Simulation summary

| formula | symmetry | theory | result |
|---|---|---|---|
| Ba2CuAu3Al4 | P-4m2 | DFT-r2SCAN | minimum gold–aluminum bond distance d_min 2.59 Å; minimum copper–aluminum bond distance d_min 2.59 Å; minimum barium–copper bond distance d_min 3.46 Å |
| Ba2V(BO3)2 | C2/m | r2SCAN+U | average Ba Bader charge 1.60 e; average V Bader charge 1.57 e; average B Bader charge 2.39 e; average O Bader charge -1.59 e |